Q: What does DFT (PBEsol) give for Ru4GeSi (space group P-6m2)?
A: The mass density is 10.44 g/cm3, the average nearest-neighbor distance is 2.480 Å, the lattice parameter along the a axis is 4.203 Å, the lattice constant c is 5.250 Å and the average distance from the Ru site to its first coordination shell is 2.698 Å.

Task: estimate the CHGNet 0.3.0 (machine-learned potential) result for SnSi3O8 (space group Pmmm) (-1% biaxial strain in the (001) plane).
Answer: strain-induced change in total energy 3.892 meV/atom and mean in-plane stress (negative in compression) -7.141 GPa

Task: estimate the DFT (PBEsol) result for ZrVN2 (space group P4/mmm) (remark: doubtful).
Answer: magnetic moment per atom 0.14 Bohr magnetons per atom

Q: What does r2SCAN meta-GGA give for LaAlSc2O6 (space group P-3m1, no. 164)?
A: The cell volume per atom is 13.1 Å³/atom.